{"compound": "BaCa2P2", "space_group": "P-3m1", "method": "derived from diffusion Monte Carlo on cohesion (with LDA's fixed nodes) and from the RPA on formation and cohesion (on r2SCAN's orbitals)", "amount by which the random phase approximation underestimates the cohesive energy [eV per atom]": 0.23}